DFT results

Mo₃Si (molybdenum silicide) (space group No. 223), random substitution of molybdenum by silicon, 8% of Mo sites, equivalent to 6.2 per 100 total lattice sites, no thermal vibrations, isotropic average by r2SCAN + Kubo-Greenwood on PBEsol geometries (remark: not checked against measurements) => electrical resistivity in the T → 0 limit 75.2 micro-ohm cm, residual electrical resistivity normalized by defect concentration 12 μΩ cm per % of sites
Al-Ta compound Al₃Ta (space group No. 139), random substitution of aluminum by tantalum, D0₂₂ structure, 6.2 defects per 100 lattice sites, i.e. 8% of the Al sublattice, static lattice, directionally averaged by r2SCAN + Kubo-Greenwood on PBEsol geometries (remark: not checked against measurements; the true value may be far higher, owing to localization; may be somewhat high, as the method gives the perfect crystal a resistivity too; the host has few or slow carriers, so it may be off severalfold; spin-orbit coupling, which is left out, would probably raise it) => electrical resistivity in the T → 0 limit 304 micro-ohm cm, residual electrical resistivity normalized by defect concentration 49 μΩ cm per % of sites
Al-Ca compound Al₂Ca (space group No. 227), antisite mixing between the sublattices, S_LRO = 0.01, versus 1 for the ordered crystal and 0 for random site occupancy, static ions, orientational average by r2SCAN + Kubo-Greenwood on PBEsol geometries (remark: not checked against measurements; the lattice partly rebuilt itself on relaxing; a cell changed shape, which a film might not allow) => electrical resistivity in the T → 0 limit 172 micro-ohm cm
TiSi₂ (titanium silicide) (space group No. 70), hydrogen atoms inserted at random interstitial positions, concentration of 2.9 per 100 host sites, no thermal vibrations, isotropic average by LDA + Kubo-Greenwood on PBEsol geometries (remark: not checked against measurements; the extrapolation to zero broadening is over 20% unsure; may be somewhat high, as the method gives the perfect crystal a resistivity too) => electrical resistivity in the T → 0 limit 4.3 micro-ohm cm, residual electrical resistivity normalized by defect concentration 1.5 μΩ cm per % of sites